We ran DLPNO-CCSD(T)/CBS//B3LYP-D4 plus ωB97M-V/SMD solvation on the aqueous reaction H3PO4 + Al(OH)2(NHAlF(OH)(H2O))(H2O) → P(O)(OH)2(OAlF(OH)(H2O)) + Al(OH)2(NH2)(H2O) (un-ionized molecules at 1 M in pure water, without explicit solvation) (remark: checked against only a few measurements) and found that its Gibbs energy of reaction at 25 °C is -74.2 kJ/mol.

When the reaction of HF with Hf(OH)(OSiH3)3 in water to give SiH3(OH) and HfF(OH)(OSiH3)2 (un-ionized molecules at 1 M in pure water, without explicit solvation) is calculated with ωB97M-V/SMD//B3LYP-D4 (remark: checked against only a few measurements; the continuum hydrates HF too weakly), the Gibbs energy of reaction at 25 °C is -35.5 kJ/mol and the electronic energy of reaction is -32.3 kJ/mol.

We ran LC-ωPBE-D3(BJ)/SMD//B3LYP-D4 on the reaction H2O2 + Si(OH)3(OAs(OH)2) → Si(OH)3(OOH) + As(OH)3 in aqueous solution (un-ionized molecules at 1 M in pure water, without explicit solvation) (remark: checked against only a few measurements) and found that its Gibbs energy of reaction at 25 °C is 19.4 kJ/mol.

When the aqueous reaction S(O)2(OH)(OOH) + H16OSi10 (SMILES O[Si]12[SiH2][SiH]3[SiH2][SiH]([SiH2][SiH]([SiH2]3)[SiH2]1)[SiH2]2) → H2SO4 + H16O2Si10 (SMILES O[Si]12O[SiH2][SiH]3[SiH2][SiH]([SiH2][SiH]([SiH2]3)[SiH2]1)[SiH2]2) (un-ionized molecules at 1 M in pure water, without explicit solvation) is calculated with r²SCAN-D4/SMD//B3LYP-D4 (remark: checked against only a few measurements), the Gibbs energy of reaction at 25 °C is -502.3 kJ/mol.

We ran PBE0-D3(BJ)/SMD//B3LYP-D4 on the reaction H2O2 + Hf(OH)3(NHHf(OH)3) → Hf(OH)3(OOH) + Hf(OH)3(NH2) in aqueous solution (un-ionized molecules at 1 M in pure water, without explicit solvation) (remark: checked against only a few measurements) and found that its Gibbs energy of reaction at 25 °C is -58.6 kJ/mol.

We ran DLPNO-CCSD(T)/CBS//B3LYP-D4 plus ωB97M-V/SMD solvation on the aqueous reaction Si(NH2)3(SiH3) + H2O2 → Si(NH2)3(OSiH3) + H2O (undissociated molecules at 1 mol/L in pure water, no explicit solvent) (remark: checked against only a few measurements) and found that its Gibbs energy of reaction at 25 °C is -556.2 kJ/mol.

When the reaction of HOCl with SiH3(GeH3) in water to give HCl and SiH2(OH)(GeH3) (un-ionized molecules at 1 M in pure water, without explicit solvation) is calculated with ωB97M-V/SMD//B3LYP-D4 (remark: checked against only a few measurements), the Gibbs energy of reaction at 25 °C is -322.4 kJ/mol and the electronic energy of reaction is -329.6 kJ/mol.

We ran DLPNO-CCSD(T)/CBS//B3LYP-D4 plus ωB97M-V/SMD solvation on the reaction of H2O with Hf(OH)(OSiH3)3 in water to give SiH3(OH) and Hf(OH)2(OSiH3)2 (un-ionized molecules at 1 M in pure water, without explicit solvation) (remark: checked against only a few measurements) and found that its Gibbs energy of reaction at 25 °C is 17.8 kJ/mol.